Calculated properties

DD-PBE0 on HSE06 geometries predicts that F on O's site next to La on Hf's site in HfO2 (Pca21) (charge +1, spin 1/2, on the O site with 3 Hf at a mean 2.10 Å, about C1 symmetry, nucleus: Hf with 7 O at 2.03 to 2.26 Å, 4.01 Å from the atom with the most spin) (remark: a lower, rearranged state exists; the electron may be partly the host's own; the isotropic part lacks core polarization) has an isotropic hyperfine coupling constant of ¹⁷⁷Hf of 13.7 MHz and a dipolar ¹⁷⁷Hf hyperfine coupling constant T (A∥ = a_iso + 2T) of 5.10 MHz.